crystal & space group & theory & theoretical electronic band gap [eV] \\
\hline
Al3Co3Ta2 & P4mm, #99 & GAM & 0.0 \\